First-principles data

compound & system & functional & remark & ε(+2/0) − E$_{VBM}$ (monoclinic HfO$_2$) [eV] & ε(0/-1) − E$_{VBM}$ (monoclinic HfO$_2$) [eV] & ε(-1/-2) − E$_{VBM}$ (monoclinic HfO$_2$) [eV] \\
\hline
O vacancy with 2 La in place of 2 Hf beside it near the interface of monoclinic HfO2(001) on amorphous SiO2 & 0.7 Å inside the m-HfO$_2$ layer, measured from interface 1 & DFT-HSE06 & one site in one model; this method missed its lab check & 0.53 & 5.30 & 5.63 \\